Simulation summary

diamond-cubic Ge in Fd3̄m, substitutional Cu, at the measured lattice, charge 0, spin 1/2, about Cs symmetry, nucleus: Ge with 4 Ge at 2.44 to 2.45 Å, 3.96 Å from the atom with the most spin, mean of 2 alike | r²SCAN on HSE06 geometries (remark: probably depends on the cell's size; sensitive to the k-mesh; the isotropic part lacks core polarization) | isotropic ⁷³Ge hyperfine coupling a -4.00 MHz | axial ⁷³Ge hyperfine coupling b (A∥ = a + 2b) -1.07 MHz
α-quartz GeO2 in P3121, Al on Ge's site next to interstitial H, charge +1, spin 1/2, about C1 symmetry, nucleus: Ge with 4 O at 1.73 to 1.74 Å, 3.56 Å from the atom with the most spin | HSE06 (remark: HSE06, which gave the structure, may spread the hole too far; the isotropic part lacks core polarization) | isotropic ⁷³Ge hyperfine coupling a 1.04 MHz | axial ⁷³Ge hyperfine coupling b (A∥ = a + 2b) -0.05 MHz